Calculated properties

According to r2SCAN+SOC, a (11-20)-oriented surface of Y<sub>2</sub>InP in R-3m, #166 (7.7 Å film) has a work function of 3.04 eV.